First-principles data

Q: What does HSE06 give for the (11-20) surface of MgScPd4Sn2 (space group R-3m) (11.4 Å film)?
A: The work function Φ is 4.13 eV.

Q: What does PBEsol give for the (100) surface plane of ordered In₀.₈Al₀.₂P₀.₈Sb₀.₂ (space group I4̄m2) (6.3 Å thick film) (remark: doubtful)?
A: The work function Φ is 4.72 eV.

Task: estimate the PBEsol result for the (100) surface plane of ErMn₂Si₂ (space group I4/mmm) (3.8 Å thick film).
Answer: work function Φ 4.18 eV

Q: What does PBEsol give for a (110)-oriented slab of F₆K₂NaZn (thickness ≈ 9 Å)?
A: The work function Φ is 7.59 eV.

Q: What does r2SCAN+D3(BJ)-ATM+SOC give for the (100) surface plane of Mg₂SiSnSr (space group I4mm) (6.9 Å thick film)?
A: The work function Φ is 3.73 eV.

Q: What does LDA give for the (001) surface plane of alpha-HgNa (10.3 Å thick film)?
A: The work function Φ is 3.00 eV.

Q: What does PBEsol give for the (110) surface plane of HfScZn₂ (space group Fm3̄m) (6.9 Å thick film)?
A: The work function Φ is 4.15 eV.

Q: What does PBEsol give for a (001) film of Sc4TiSb5 (about 14 Å thick ({100} on the underlying cubic axes), with Y for the outermost Sc)?
A: The work function Φ is 4.00 eV.

Task: estimate the r²SCAN result for the (010) surface of Rb4Hg2O (space group C2/m) (4.2 Å film).
Answer: work function Φ 1.96 eV

Task: estimate the r²SCAN result for the (100) surface plane of CuZr₈ (space group I4/mmm) (18.9 Å thick film).
Answer: work function Φ 3.39 eV

Task: estimate the PBEsol result for the (010) surface of SrZn2Al5 (space group Immm) (14.6 Å film).
Answer: work function Φ 4.01 eV

Q: What does PBEsol give for the (100) surface of BaRhIrSn2 (space group I-4m2) (8.9 Å film)?
A: The work function Φ is 3.81 eV.

Q: What does LDA give for a two-dimensional (2D) nanosheet of CCuN₂ (space group Cmcm) (1-layer)?
A: The work function Φ is 5.53 eV.

Q: What does HSE06 give for the (101̄0) surface plane of Mg₃Pd₂PtY₃ (space group P6̄2m) (19.0 Å thick film)?
A: The work function Φ is 3.08 eV.

Task: estimate the HSEsol result for the (100) surface plane of Ag₃AlLa (space group I4mm) (6.4 Å thick film).
Answer: work function Φ 3.43 eV

Task: estimate the r²SCAN result for the (001) surface plane of Pt₄Ru₅ (space group I4/mmm) (7.6 Å thick film).
Answer: work function Φ 5.31 eV

Task: estimate the SOGGA result for the (11-20) surface of Sc4Au3In (space group R-3m) (4.8 Å film).
Answer: work function Φ 3.82 eV

Q: What does PBEsol give for the neutral V_Se defect (site 1 of 3) in a sheet of PtSe₆Ta₂ (27-atom simulation cell) (remark: doubtful)?
A: The work function Φ is 4.99 eV.

Q: What does LDA give for the (11-20) surface of BaPd2Ga (space group P63/mmc) (8.8 Å film)?
A: The work function Φ is 2.86 eV.

Q: What does PBEsol give for the (100) surface plane of IrSi₃Tb (space group I4mm) (8.3 Å thick film)?
A: The work function Φ is 4.28 eV.

Task: estimate the HSE06 result for the (101̄0) surface plane of LaNi₂ScSn₂ (space group P3̄m1) (15.3 Å thick film).
Answer: work function Φ 4.62 eV

Q: What does PBEsol give for the (001) surface plane of ordered NiGe₀.₅Si₀.₅ (space group P2₁/m) (11.3 Å thick film)?
A: The work function Φ is 4.50 eV.

Task: estimate the MGGAC result for the (100) surface plane of NiTi martensite (5.6 Å thick film).
Answer: work function Φ 3.15 eV

Task: estimate the r²SCAN result for the (110) surface plane of InSn₂Te₄ (space group I4̄2d) (7.4 Å thick film).
Answer: work function Φ 4.97 eV